Simulation summary

## CoCuSi2 (space group Pmc21), (010) surface, 16.9 Å film
MACE-MPA-0 (machine-learned potential) results
surface energy γ: 1.43 J/m^2

## (11-20) CdInAlO4 surface (space group R3m), d_slab = 5.0 Å
PBE results
surface energy γ: 0.90 J/m^2

## (001) rock salt scandium mononitride surface, d_slab = 9.0 Å
MACE-MPA-0 (machine-learned potential) results
surface energy γ: 1.41 J/m^2

## (001) trirutile-type magnesium tantalate surface, d_slab = 13.8 Å
PET-OMAD-S (machine-learned potential) results
surface energy γ: 2.25 J/m^2